DFT results

Task: estimate the r²SCAN result for an O atom (bonded to 1 Ga and 2 Zn; to 1 Ga and 3 Zn without the defect; 3.32 Å from the defect) at interstitial H (charge +1; as a hydroxyl; nearest metals In at 2.5 Å, Zn at 2.6 Å, In at 2.6 Å, Zn at 2.7 Å and Ga at 2.9 Å) in amorphous InGaZnO4 of low density (5.53 g/cm³) (remark: such values missed their lab check; a learned potential made the glass; includes a lasting rearrangement of the glass).
Answer: electric quadrupole coupling constant C_Q of the O-17 nucleus 4.31 MHz and EFG asymmetry parameter η 0.60

Q: What does transition-state theory on optB88-vdW//r2SCAN+rVV10 give for the reaction O-H* + SiH3Cl → O-SiH3* + HCl on methylated amorphous SiO2 (a model of SiOCH), with 2.8 Si-CH3 and 1.4 OH per nm² (1.45 nm² cell, gas at 10 Pa) (remark: r2SCAN+rVV10 missed its lab check on sticking probabilities; one patch of a glass that a learned potential made; the slab may have a lower form)?
A: The Arrhenius activation energy for reaction from the adsorbed state (250 °C) is 1.11 eV, the log10 of the first-order rate constant for reaction of the adsorbed species, in s⁻¹, at 250 °C is 0.8, the log10(k_rev/s⁻¹) at 250 °C is 0.3 and the log10 of the reactive sticking coefficient at 250 °C is -10.0.